First-principles data

r2SCAN+rVV10 predicts that rhombohedral Cs4La3AcTe8 [R-3m] has a mean Bader charge (Cs) of 0.76 e, a mean Bader charge (La) of 1.77 e, a mean Bader charge (Ac) of 1.92 e and a mean Bader charge (Te) of -1.29 e.

r2SCAN+SOC gives LaCo2AsN [Cmcm] an orbital moments (spins along c, Co) of 0.085 μB and an orbital moments (spins along a, Co) of 0.082 μB.

r2SCAN meta-GGA predicts that Pd4Cu3Ag2 [C2/m] has a mean Bader basin volume (Pd) of 16.0 Å³, a mean Bader basin volume (Cu) of 11.7 Å³ and a mean Bader basin volume (Ag) of 15.2 Å³.

r2SCAN+SOC predicts that monoclinic Rb2PbCe2S6 [C2/m] has a valence spin splitting of 0.00 meV, a valence spin splitting coefficient α of 0.00 eV Å, a conduction spin splitting of 0.00 meV and a conduction spin splitting coefficient α of 0.00 eV Å.

HSE06 hybrid DFT gives tetragonal CuFeCrO4 [P4122] a calculated least direct gap of 3.18 eV.

r2SCAN meta-GGA gives monoclinic Cs4TlPu3O12 [C2/m] a volume of 18.0 Å³ per atom.

r2SCAN meta-GGA gives tetragonal Ca2RhAu3Ge4 [P-4m2] a colour CIELAB (L*) of 76, a colour CIELAB (a*) of 7, a colour CIELAB (b*) of 9 and a colour CIELAB (C*) of 12.

r2SCAN meta-GGA predicts that tetragonal VW3Cr2 [P4/mmm] has a states at the Fermi level per eV per atom of its element (V 3d) of 0.88, a states at the Fermi level per eV per atom of its element (W 5d) of 0.28 and a states at the Fermi level per eV per atom of its element (Cr 3d) of 0.52.

r2SCAN meta-GGA gives tetragonal Zr2Nb2Au [I4/mmm] an interband ε2 (0.5 eV) of 99, an interband ε2 (0.75 eV) of 75, an interband ε2 (1 eV) of 45, an interband ε2 (1.25 eV) of 27, an interband ε2 (1.5 eV) of 31 and an interband ε2 (2 eV) of 26.

r2SCAN+U predicts that monoclinic CaMoSbO6 [C2/c] has an electron density of states mass of 6.7 m_e, an effective density of conduction states at 300 K of 4.3e+20 per cm³, a distance to the next conduction band of its spin of 0.00 eV, a hole mass of 8.7 m_e, a hole density of states mass of 8.5 m_e and an effective density of valence states at 300 K of 6.2e+20 per cm³.

r2SCAN+U gives monoclinic Ba3CaLa2Cu6O13 [Cm] a nearest neighbours (Cu–O) of 1.81 Å, a nearest neighbours (Ca–O) of 2.42 Å, a nearest neighbours (La–O) of 2.42 Å and a nearest neighbours (Ba–O) of 2.77 Å.

HSE06 hybrid DFT predicts that cubic Sr2CrVO6 [Fm-3m] has a sizes of the largest moments within atomic spheres (Cr) of 2.34 μB.

r2SCAN meta-GGA gives TlAlO2 [R32] an electrons per atom (filled shells, O 2p) of 5.2 and a band centre from the valence band top (filled shells, O 2p) of -2.64 eV.

r2SCAN meta-GGA predicts that rhombohedral SrLa2Zn9 [R-3m] has a field gradient Vzz (Sr) of 3.85 ×10²¹ V/m², a field gradient's asymmetry (Sr) of 0.00, a quadrupole coupling size (Sr) of 28.4 MHz, a highest NQR line (Sr) of 4.73 MHz, a field gradient Vzz (La) of -6.29 ×10²¹ V/m² and a field gradient's asymmetry (La) of 0.00.

r2SCAN meta-GGA gives orthorhombic Hf3Nb3Al2 [Pmmm] a reflectance (450 nm) of 55 %, a reflectance (550 nm) of 56 %, a reflectance (633 nm) of 57 % and a reflectance (650 nm) of 57 %.

r2SCAN shifted to the HSE06 gap gives monoclinic PmTb2HoN4 [P2/m] (remark: 4f levels left out) a calculated onset above band gap of 0.15 eV, an onset of direct absorption at 10 per μm of 1.13 eV, a direct absorption at 589 nm of 22 per μm and an efficiency of an ideal solar cell 0.5 μm thick by direct absorption of 22.8 %.

r2SCAN+SOC predicts that tetragonal Ag2GaBS4 [I-4] has a valence spin splitting of 20 meV and a conduction spin splitting of 0.00 meV.

r2SCAN meta-GGA gives CaYCu2Sn2 [P-3m1] a formation energy of -0.56 eV per atom.

r2SCAN+U predicts that orthorhombic ErMnO3 has a mean spins with what they induce (Mn) of 4 μB.

r2SCAN meta-GGA gives cubic Laves phase MgZn2 a calculated band gap of 0.00 eV. In the lab, MgZn2 (phase not stated) shows a band gap of 0 eV (metallic, no gap).

r2SCAN meta-GGA gives tetragonal ordered CaNi2Sb1.5As0.5 [P-4m2] a density of 6.64 g/cm³.

r2SCAN meta-GGA predicts that beta-Yb2Si2O7 has a hole mass (at 18° from a) of 21 m_e, a hole mass (at 18° from the normal to the ab plane) of 33 m_e and a hole mass (along b) of 34 m_e.

r2SCAN+rVV10 predicts that monoclinic AcGaSe3 [C2/m] has a hole mass (along b) of 0.55 m_e, a hole mass (at 21° from the normal to the ab plane) of 0.93 m_e and a hole mass (along [10−1]) of 1.3 m_e.

r2SCAN shifted to the HSE06 gap gives triclinic KCrH4 [P-1] an onset of direct absorption at 1 per μm of 4.33 eV, a calculated onset above band gap of 0.08 eV, an onset of direct absorption at 10 per μm of 4.39 eV, a direct absorption at 589 nm of 0.00 per μm and an efficiency of an ideal solar cell 0.5 μm thick by direct absorption of 0.0 %.